Calculated properties

r2SCAN+rVV10 predicts that monoclinic Hf₀.₂₅Zr₀.₇₅O₂, space group P21/c, doped with barium (6.25% of cation sites) and containing 3.12% compensating oxygen vacancies (stress-free, one quasi-random Zr23Hf7Ba2O62 cell) has a density (ρ) of 6.795 g/cc and an effective polar phonon wavenumber of 333 cm-1.
rev-vdW-DF2 predicts that solid Ru(C5Me5)(C11H11) (C11H11 has SMILES Cc1ccc(C)[c-]2cccc12) (molecular crystal, space group P21/c, 4 formula units per primitive cell) has a D_calc of 1.493 g/cc and a lattice parameter (unique axis) of 13.934 Å.
r2SCAN+rVV10 predicts that wurtzite GaN alloyed with Ca and Si at 12.5% and 12.5% of the cation sites, respectively (stress-free, one quasi-random Ga36Ca6Si6N48 cell) has a density (ρ) of 5.318 g/cc, an effective IR-active phonon frequency for E ⊥ c of 520 cm-1 and an effective polar phonon frequency along c of 509 cm-1.
PBEsol predicts that Si randomly substituted for Pd in PdSi (Pnma) (6.2 per 100 lattice sites, or 12% of the Pd sites) (remark: a cell changed shape, which a film might not allow) has a D_calc of 7.00 g/cc and a (V − V_perfect)/V_perfect at equal number of lattice sites (uncertainty ≥ 0.5 pp) of 1.8 %.
r2SCAN+rVV10 predicts that monoclinic ZrO₂ of space group P21/c doped with Gd at a 6.25% cation-site fraction and F at a 3.12% anion-site fraction (stress-free, one quasi-random Zr30Gd2O62F2 cell) has a density (ρ) of 5.957 g/cc and an effective polar phonon wavenumber of 342 cm-1.
r2SCAN+rVV10 gives wurtzite Al0.67Sc0.33N with Y on 8.33% of the cation sites (stress-free, one quasi-random Al28Sc16Y4N48 cell) a density (ρ) of 3.598 g/cc, an effective IR-active phonon frequency for E ⊥ c of 581 cm-1 and an effective polar phonon frequency along c of 462 cm-1.
r2SCAN+rVV10 predicts that tetragonal P42/nmc Hf₀.₅Zr₀.₅O₂ with Sn substituting 6.25% of the cations (stress-free, one quasi-random Hf15Zr15Sn2O64 cell) has a density (ρ) of 8.238 g/cc and an effective polar phonon wavenumber of 159 cm-1.
PBEsol predicts that Mo₃Al as a non-crystalline solid (melt-quenched) (remark: a learned potential made the glass) has a mass density (ρm) of 8.47 g/cc and a volume change from the Pm-3n crystal with as many atoms (uncertain by 0.5 points or more) of 4.4 %.
r2SCAN+rVV10 predicts that the polar Pca2₁ phase of ZrO₂ with 6.25 cat.% Ge ((111) film at 0% biaxial strain, one quasi-random Zr30Ge2O64 cell) has a density (ρ) of 6.001 g/cc and an effective polar phonon wavenumber of 293 cm-1.
r2SCAN+rVV10 gives monoclinic HfO₂, space group P21/c, doped with erbium (6.25% of cation sites) and containing 1.56% compensating oxygen vacancies (stress-free, one quasi-random Hf30Er2O63 cell) a density (ρ) of 10.015 g/cc and an effective polar phonon wavenumber of 343 cm-1.
rev-vdW-DF2 gives solid-state Nb₄F₂₀ (molecular crystal, space group C2/m, 1 formula unit per primitive cell) a D_calc of 3.555 g/cc, a lattice parameter (unique axis) of 14.478 Å and a lowest optical phonon frequency ω_opt(Γ) of 38 cm-1.
r2SCAN+rVV10 gives wurtzite Al₀.₆₇Sc₀.₃₃N alloyed with Zn and Hf at 2.08% and 2.08% of the cation sites, respectively (stress-free, one quasi-random Al30Sc16HfZnN48 cell) a density (ρ) of 3.641 g/cc, an effective IR-active phonon frequency for E ⊥ c of 607 cm-1 and an effective polar phonon frequency along c of 477 cm-1.
PBEsol predicts that amorphous Ti36Al54C10 (melt-quenched) (remark: some light atoms bonded to each other; a learned potential made the glass) has a mass density (ρm) of 3.57 g/cc.
r2SCAN+rVV10 predicts that monoclinic ZrO₂, space group P21/c, doped with gallium (6.25% of cation sites) and containing 1.56% compensating oxygen vacancies (clamped to the polar phase's (001) plane at -3% biaxial strain, in its own lowest orientation, one quasi-random Zr30Ga2O63 cell) has a density (ρ) of 6.002 g/cc and an effective polar phonon wavenumber of 365 cm-1.
r2SCAN+rVV10 predicts that Y,Gd-codoped t-ZrO₂ (P42/nmc) with 6.25% Y and 6.25% Gd on the cation sublattice and 3.12% of O sites vacant for charge compensation (stress-free, one quasi-random Zr28Y2Gd2O62 cell) has a density (ρ) of 6.163 g/cc and an effective polar phonon wavenumber of 244 cm-1.
rev-vdW-DF2 gives solid Ni(C10H20N3S2)2 (C10H20N3S2 has SMILES CCN(CC)C(=S)N=C([S-])N(CC)CC) (molecular crystal, space group P-1, 2 formula units per primitive cell) a D_calc of 1.345 g/cc and a lowest optical phonon frequency ω_opt(Γ) of 23 cm-1.
r2SCAN+rVV10 predicts that layer-doped t-ZrO₂ (P42/nmc, La cation fraction 6.25%, adjacent cation planes parallel to the polar phase's ac plane filled in succession, charge compensated by vacancies on 1.56% of the O sublattice) (stress-free, Zr30La2O63 cell) (remark: the tetragonal cell is distorted, and is tetragonal only on average) has a density (ρ) of 6.105 g/cc and an effective polar phonon wavenumber of 223 cm-1.
r2SCAN+rVV10 predicts that monoclinic HfO₂, space group P21/c, doped with nickel (3.12% of cation sites) and containing 1.56% compensating oxygen vacancies (stress-free, one quasi-random Hf31NiO63 cell) has a density (ρ) of 10.012 g/cc and an effective polar phonon wavenumber of 342 cm-1.
r2SCAN+rVV10 gives monoclinic HfO₂, space group P21/c, doped with calcium (3.12% of cation sites) and containing 1.56% compensating oxygen vacancies (stress-free, one quasi-random Hf31CaO63 cell) a density (ρ) of 9.917 g/cc and an effective polar phonon wavenumber of 343 cm-1.
r2SCAN+rVV10 gives Ti-doped monoclinic HfO₂ (P21/c) with 12.5% of cation sites substituted (clamped to the polar phase's (111) plane at +2% biaxial strain, in its own lowest orientation, one quasi-random Hf28Ti4O64 cell) a density (ρ) of 9.904 g/cc and an effective polar phonon wavenumber of 326 cm-1.
r2SCAN+rVV10 gives monoclinic HfO₂ (P21/c) with La on 6.25% of its metal sites, 1.56% of its O sites vacant as charge compensation and an extra 3.12% vacant without it (stress-free, one quasi-random Hf30La2O61 cell) a density (ρ) of 9.938 g/cc and an effective polar phonon wavenumber of 334 cm-1.
PBEsol gives Zr randomly substituted for Si in ZrSi₂ (Cmcm) (2.9 per 100 lattice sites, or 4% of the Si sites) (remark: many defects may have changed form on relaxing) a D_calc of 5.09 g/cc and a (V − V_perfect)/V_perfect at equal number of lattice sites (uncertainty ≥ 0.5 pp) of 1.9 %.
r2SCAN+rVV10 predicts that (Mg, Zr)-codoped wurtzite AlN (25% and 25% of cation sites, respectively) with consecutive basal planes filled in turn by the dopants (stress-free, Al24Mg12Zr12N48 cell) has a density (ρ) of 3.844 g/cc, an effective IR-active phonon frequency for E ⊥ c of 569 cm-1 and an effective polar phonon frequency along c of 531 cm-1.
r2SCAN+rVV10 gives Ga/F co-substituted polar orthorhombic ZrO₂, Ga at 3.12% of the cation sublattice and F at 1.56% of the anion sublattice (stress-free, one quasi-random Zr31GaO63F cell) a density (ρ) of 6.014 g/cc and an effective polar phonon wavenumber of 303 cm-1.
r2SCAN+rVV10 predicts that wurtzite AlN with Sc on 16.7% of the cation sites (stress-free, one quasi-random Al40Sc8N48 cell) has a density (ρ) of 3.338 g/cc, an effective IR-active phonon frequency for E ⊥ c of 644 cm-1 and an effective polar phonon frequency along c of 553 cm-1.
r2SCAN+rVV10 gives polar orthorhombic (Pca21) HfO₂ with Sc on 6.25% of the cation sites and compensating vacancies on 1.56% of the O sites ((111) film at -2% biaxial strain, one quasi-random Hf30Sc2O63 cell) a density (ρ) of 10.339 g/cc and an effective polar phonon wavenumber of 325 cm-1.
r2SCAN+rVV10 predicts that polar orthorhombic (Pca21) Hf0.5Zr0.5O2 with Eu on 6.25% of the cation sites and compensating vacancies on 1.56% of the O sites (stress-free, one quasi-random Hf15Zr15Eu2O63 cell) has a density (ρ) of 8.184 g/cc and an effective polar phonon wavenumber of 301 cm-1.
r2SCAN+rVV10 predicts that wurtzite AlN with C and O substituting for 2.08% and 2.08% of the anions, respectively (stress-free, Al48CN46O cell) has a density (ρ) of 3.268 g/cc, an effective IR-active phonon frequency for E ⊥ c of 680 cm-1 and an effective polar phonon frequency along c of 594 cm-1.
r2SCAN+rVV10 gives the polar Pca2₁ phase of HfO₂ with 6.25 cat.% Ti ((001) film at +1% biaxial strain, one quasi-random Hf30Ti2O64 cell) a density (ρ) of 10.085 g/cc and an effective polar phonon wavenumber of 288 cm-1.
r2SCAN+rVV10 gives Ce-doped t-ZrO₂ (P42/nmc) at 6.25% of cation sites, with dopants filling successive neighbouring cation planes perpendicular to the polar-phase b axis (stress-free, Zr30Ce2O64 cell) a density (ρ) of 6.171 g/cc and an effective polar phonon wavenumber of 212 cm-1.
r2SCAN+rVV10 gives Cd-doped wurtzite ZnO with Cd on 25% of cation sites (stress-free, one quasi-random Zn36Cd12O48 cell) a density (ρ) of 6.113 g/cc, an effective IR-active phonon frequency for E ⊥ c of 387 cm-1 and an effective polar phonon frequency along c of 359 cm-1.
PBEsol predicts that Ge randomly substituted for Si in CoSi₂ (Fm3̄m) (12.1 per 100 lattice sites, or 18% of the Si sites) has a D_calc of 5.66 g/cc and a (V − V_perfect)/V_perfect at equal number of lattice sites (uncertainty ≥ 0.5 pp) of 2.5 %.